{"compound": "cubic ordered Cs₀.₂₅K₀.₇₅Cl", "space_group": "Pm3̄m", "method": "PBE", "energy of formation [eV/atom]": -1.97}
{"compound": "trigonal ordered HfS₁.₅Se₀.₅", "space_group": "P3m1", "system": "As_S (site 3 of 3), on 1 of 12 sublattice sites", "method": "r2SCAN", "remark": "doubtful", "calculated widest gap near the Fermi level [eV]": 0.339}
{"compound": "Ni₂MnGa", "system": "(100) film, t_film ≈ 8 Å, surface ∥ parent {110}_tet, Re replacing the outermost Mn", "method": "PBE", "density of states within about 0.2 eV of the Fermi level [states/eV per atom]": 1.002, "spin polarisation near the Fermi level [%]": 12.04, "largest spin moment on one atom [μB]": 3.207}
{"compound": "CdSnO3", "space_group": "C2/m", "system": "(001) surface, 7.0 Å film", "method": "LAK", "remark": "doubtful: it includes the strain energy of another functional's geometry", "surface energy [J/m2]": 1.18}
{"compound": "monoclinic MoIrCuAl₆", "space_group": "Cm", "system": "Au_Cu, on 1 of 4 sublattice sites", "method": "LDA", "density of states within about 0.4 eV of the Fermi level [states/eV per atom]": 0.447}
{"compound": "TiVCo2Si2", "space_group": "P21/m", "system": "(010) surface, 3.6 Å film", "method": "PBE", "mean distance to the nearest neighbour [Å]": 2.299, "distance between the film's outermost nuclei [Å]": 2.399, "shortest distance between two atoms [Å]": 2.205}
{"compound": "β-lithium arsenate", "system": "Cl_O (site 3 of 3), on 1 of 16 sublattice sites", "method": "PBE+D3", "calculated widest gap near the Fermi level [eV]": 2.475, "calculated gap between filled and empty levels [eV]": 0.623}
{"compound": "trigonal BaNa₂S₂ (112̄0) surface", "space_group": "P3̄m1", "system": "film thickness 9.1 Å", "method": "r2SCAN", "calculated smallest direct gap [eV]": 3.015}